DFT results

At the DFT-PBEsol level, Ti_2 cluster on the bare buckled-dimer Si(100) surface in its p(2×2) cell (most stable cluster geometry obtained, surface reaction not included) (remark: the same calculation in r2SCAN+rVV10 missed its lab check; may include a change of the surface itself; an atom lies within the surface; the intact adatom is only metastable; rests on an intact structure that is metastable against reacting with the surface; the flat form isn't level) shows a −E$_{form}$ per atom of the adsorbed cluster, relative to isolated adatoms (positive = stable) of -0.48 eV and an adatom detachment energy (one atom, final state an isolated adatom) of -0.95 eV.
According to rev-vdW-DF2, a supported Re_6 cluster on NH$_2$- and NH-covered β-Si$_3$N$_4$(10$\bar{1}$0) (4.5 and 4.5 per nm², respectively) (most stable cluster geometry obtained, surface reaction not included) (remark: the same calculation in r2SCAN+rVV10 missed its lab check; may include a change of the surface itself) has a −E$_{form}$ per atom of the adsorbed cluster, relative to isolated adatoms (positive = stable) of 4.64 eV, an energy per atom relative to the bulk metal of 2.86 eV and an energy released per atom on forming the adsorbed cluster from free gas-phase atoms (positive if exothermic) of 5.23 eV.
According to HSE06+D3(BJ)//r²SCAN+rVV10, a 4-atom Nb cluster on α-cristobalite SiO2(101) with 2.4 OSiMe3 and 2.4 OH per nm² (lowest form found, unreacted with the surface) (remark: the same calculation in r2SCAN+rVV10 missed its lab check; an atom lies within the surface; may include a change of the surface itself; rests on an intact structure that is metastable against reacting with the surface) has a −E$_{form}$ per atom of the adsorbed cluster, relative to isolated adatoms (positive = stable) of 2.41 eV.
According to DFT-PBEsol, a 6-atom Ti cluster on monolayer MoTe2 (lowest form found, unreacted with the surface) (remark: the same calculation in r2SCAN+rVV10 missed its lab check) has a −E$_{form}$ per atom of the adsorbed cluster, relative to isolated adatoms (positive = stable) of 1.63 eV, an energy per atom relative to the bulk metal of 1.81 eV, an energy released per atom on forming the adsorbed cluster from free gas-phase atoms (positive if exothermic) of 4.01 eV and a dissociation energy into adsorbed 3-atom and 3-atom clusters of 1.94 eV.